Computed values

When IrPt (R-3m) is calculated with DFT (r2SCAN), the density is 21.82 g/cm³, the energy above competing phases is 12 meV/atom, the cohesive energy is 6.36 eV/atom and the states at Fermi level is 1.19 per eV per atom.

When K2SrTaO4F (Cmcm) is calculated with DFT (r2SCAN), the density is 4.14 g/cm³ and the cohesive energy is 5.57 eV/atom.

We ran rev-vdW-DF2 on BaPb2As2 (R-3m) and found that its density is 7.26 g/cm³ and its energy above competing phases is -68 meV/atom.

When Cs2TiAs2 (Ibam) is calculated with r²SCAN+rVV10, the density is 4.20 g/cm³, the energy above competing phases is -66 meV/atom and the cohesive energy is 3.35 eV/atom.

When PbSiC2 (P-4m2) is calculated with DFT (r2SCAN), the density is 7.79 g/cm³ and the cohesive energy is 4.94 eV/atom.

We ran DFT (r2SCAN) on Ba2SrCa2Si2N6 (C2/c) and found that its density is 4.47 g/cm³, its energy above competing phases is -1 meV/atom and its cohesive energy is 4.95 eV/atom.

When Na2Sr3LaCuZn4Si5 (R3m) is calculated with r²SCAN+rVV10, the density is 4.24 g/cm³, the energy above competing phases is 43 meV/atom, the cohesive energy is 3.39 eV/atom and the states at Fermi level is 0.24 per eV per atom.

We ran DFT (r2SCAN) on GdCu18In9Ga8O36 (P3m1) and found that its density is 6.39 g/cm³, its energy above competing phases is 70 meV/atom and its cohesive energy is 4.49 eV/atom.

We ran r²SCAN+rVV10 on NaDyO2 (R-3m) and found that its density is 6.66 g/cm³ and its energy above competing phases is 12 meV/atom.

In experiments on LaAl2 (Fd-3m), the density is 4.74 g/cm³ (X-ray density). We ran DFT (r2SCAN) on LaAl2 (P63/mmc) and found that its density is 4.74 g/cm³, its energy above competing phases is 21 meV/atom, its cohesive energy is 4.22 eV/atom and its states at Fermi level is 0.74 per eV per atom.

When YNi6Si6 (P4/nbm) is calculated with DFT (r2SCAN), the density is 6.01 g/cm³, the cohesive energy is 5.01 eV/atom and the states at Fermi level is 0.39 per eV per atom.

When Zr6Pb2C3Bi4 (C2/m) is calculated with SCAN, the density is 8.97 g/cm³ and the states at Fermi level is 0.39 per eV per atom.